Simulation summary

N_C (site 2 of 8) in C₈Hf₃NbTa₄ in Cm (site fraction 1/24) was studied in SevenNet-0 (machine-learned potential), where its substitution energy equals -1.43 eV.
Te substituting for Ge in GeCu2O4 in Fddd (1 in 4) was studied in PBEsol+DMFT (remark: not the ground state), where its largest lasting moment of a d shell in the paramagnet equals 0.882 μB and its largest instantaneous moment of a d shell equals 0.954 μB.
Within SevenNet-l3i5 (machine-learned potential), Fe3Co2 in P4/mmm is found to have a formation energy of -0.08 eV/atom.
Within HISS, CrV₈ (101) in I4/mmm (11.1 Å thick) is found to have a density of states within about 0.2 eV of the Fermi level of 0.897 states/eV per atom.
C₃MoTi₃ (001) in Cmcm (4.3 Å thick) was studied in LDA (remark: doubtful: it includes the strain energy of another functional's geometry), where its surface energy equals 2.23 J/m2.
Within HSE06, GaPd₂Sc (110) in Fm3̄m (11.1 Å thick) is found to have a calculated band gap of 0.00 eV.
Within vdW-DF-C09, Cr₂PdTe₆ in P3̄1m is found to have a magnetic moment of 0.57 μB/atom.
A 2D slab of Bi₅S₄SbTe₅ in Cm (layer count 1) was studied in HSE06+D3(BJ), where its ionization potential equals 6.15 eV.